DFT results

| Compound | Symmetry | Method | Remark | Result |
|---|---|---|---|---|
| monoclinic calcium peroxide (CaO$_{2}$) | C2/c, No. 15 | r2SCAN | - | electron effective mass 0.98 m_e |
| tetragonal Sc$_{5}$Mg$_{4}$Zr | P4/mmm, No. 123 | r2SCAN | - | volume 23.5 Å³/atom |
| monoclinic Cs$_{2}$CoBr$_{2}$F$_{2}$ | C2/m, No. 12 | r2SCAN+U+rVV10 | - | energy above hull 72 meV/atom; density 4.61 g/cm³ |
| orthorhombic Ge(PO$_{4}$)F | Pnma, No. 62 | r2SCAN shifted to the HSE06 gap | - | refractive index at 589 nm (along a) 1.63; refractive index at 589 nm (along b) 1.67; refractive index at 589 nm (along c) 1.66 |
| monoclinic Tl$_{3}$Mn$_{2}$ScTe$_{6}$ | C2/m, No. 12 | r2SCAN+rVV10 | - | formation energy -0.63 eV/atom |
| tetragonal La$_{5}$MgGa$_{4}$ | P4/mmm, No. 123 | r2SCAN | - | colour CIELAB (L*) 83; colour CIELAB (a*) -4; colour CIELAB (b*) 1; colour CIELAB (C*) 4 |
| tetragonal CeBiNpN$_{2}$ | I4mm, No. 107 | r2SCAN | - | electrons per atom (filled shells, Bi 6p) 3.5; band centre from the Fermi level (filled shells, Bi 6p) -1.71 eV; electrons per atom (filled shells, Np 6d) 1.9; band centre from the Fermi level (filled shells, Np 6d) -3.45 eV; electrons per atom (filled shells, Np 5f) 3.8; band centre from the Fermi level (filled shells, Np 5f) -1.39 eV |
| cubic Sc$_{6}$Rh$_{7}$Ga$_{16}$ | Fm$\bar{3}$m, No. 225 | r2SCAN | - | electrons per atom (filled shells, Ga 4p) 2.2; band centre from the Fermi level (filled shells, Ga 4p) -3.84 eV |
| Zr4AsTe5 | C2/m | r2SCAN+rVV10 | - | bulk modulus 58 GPa |
| orthorhombic Sc$_{6}$Ni$_{2}$Ag | Immm, No. 71 | r2SCAN | - | mean Bader charge (Sc) 1.14 e; mean Bader charge (Ni) -2.19 e; mean Bader charge (Ag) -2.47 e |
| Sr3HgPtO6 | R-3c | r2SCAN shifted to the HSE06 gap | - | refractive index at 589 nm (across c) 2.19; refractive index at 589 nm (along c) 2.44 |
| cubic Ra$_{2}$PaTiO$_{6}$ | Fm$\bar{3}$m, No. 225 | r2SCAN | - | formation energy -3.40 eV/atom |
| cubic Ni$_{3}$Al$_{4}$ | Ia$\bar{3}$d, No. 230 | r2SCAN | - | states at the Fermi level 0.32 per eV per atom |
| L12 CrNi3 | Pm-3m | r2SCAN | - | magnetisation 0.59 T; spin polarisation at Fermi level 90 % |
| Hg2CdF8 | P-1 | r2SCAN+rVV10 | - | hole mass (at 3° from b) 2.5 m_e; hole mass (at 6° from the normal to the ab plane) 24 m_e |
| monoclinic NbRh$_{6}$Pt$_{2}$ | C2/m, No. 12 | r2SCAN | - | resistivity times mean free path along worst axis 10.4 ×10⁻¹⁶ Ω m² |
| Rh3Pd2Pt3 | C2/m | r2SCAN | - | states at the Fermi level 1.51 per eV per atom |
| CaCu6Ga4 | P-6m2 | r2SCAN | - | colour CIELAB (L*) 86; colour CIELAB (a*) -1; colour CIELAB (b*) 11; colour CIELAB (C*) 11 |
| tetragonal Dy$_{7}$Co$_{4}$InGe$_{12}$ | P4/m, No. 83 | r2SCAN | - | colour CIELAB (L*) 77; colour CIELAB (a*) 0.00; colour CIELAB (b*) 3; colour CIELAB (C*) 3 |
| monoclinic Na$_{2}$CaNpBr$_{8}$ | P2/m, No. 10 | r2SCAN+rVV10 | - | electron mass (along b) 6.8 m_e; electron mass (at 16° from [101]) 26 m_e |
| orthorhombic NiCu$_{2}$Al$_{3}$ | Cmmm, No. 65 | r2SCAN | - | reflectance (450 nm) 63 %; reflectance (550 nm) 63 %; reflectance (633 nm) 63 %; reflectance (650 nm) 63 % |
| cubic cesium nickel ferrocyanide (Cs$_{2}$NiFe(CN)$_{6}$) | Fm$\bar{3}$m, No. 225 | r2SCAN | - | bulk modulus 65 GPa |
| ThSb | Pm-3m | r2SCAN+rVV10 | metallic, and in good metals electrons carry most of the heat | bulk over shear modulus 2.03; longitudinal sound speed 3.70 km/s; transverse sound speed 2.02 km/s; mean sound speed 2.25 km/s; Debye temperature 219 K; minimum lattice thermal conductivity 0.46 W/(m K) |
| Tl4MgCl6 | R-3c | r2SCAN+rVV10 | - | volume 28.5 Å³/atom |
| rhombohedral Sr$_{3}$Pd$_{7}$Cu$_{2}$ | R$\bar{3}$m, No. 166 | r2SCAN | - | mean Bader basin volume (Sr) 17.9 Å³; mean Bader basin volume (Pd) 20.6 Å³; mean Bader basin volume (Cu) 13.9 Å³ |
| orthorhombic YSc$_{2}$RhPd$_{2}$Sn$_{3}$ | Amm2, No. 38 | r2SCAN | - | states at Fermi level with spin-orbit coupling 0.34 per eV per atom |
| hexagonal YbRu$_{3}$B$_{2}$ | P6/mmm, No. 191 | r2SCAN | - | resistivity times mean free path along worst axis 11.1 ×10⁻¹⁶ Ω m²; spin polarisation of current 22 % |
| MgRhPdSb | F-43m | r2SCAN | - | electrons per atom (filled shells, Rh 4d) 8.8; band centre from the Fermi level (filled shells, Rh 4d) -2.39 eV; electrons per atom (filled shells, Pd 4d) 9.5; band centre from the Fermi level (filled shells, Pd 4d) -3.64 eV; electrons per atom (filled shells, Sb 5s) 1.6; band centre from the Fermi level (filled shells, Sb 5s) -10.74 eV |
| La6Ni3Sn14 | Pmm2 | r2SCAN | - | formation energy -0.66 eV/atom |
| Hf4C2BiTe | P-6m2 | r2SCAN | metallic, and in good metals electrons carry most of the heat | bulk over shear modulus 1.89; longitudinal sound speed 4.43 km/s; transverse sound speed 2.47 km/s; mean sound speed 2.75 km/s; Debye temperature 313 K; minimum lattice thermal conductivity 0.76 W/(m K) |
| monoclinic La$_{4}$BiAsTe$_{2}$ | P2/m, No. 10 | r2SCAN+rVV10 | - | permittivity at 633 nm (ε1) 8.3; permittivity at 633 nm (ε2) 4.6 |
| tetragonal SrRhAgAs | P4/nmm, No. 129 | r2SCAN | - | resistivity times mean free path along worst axis 49.4 ×10⁻¹⁶ Ω m² |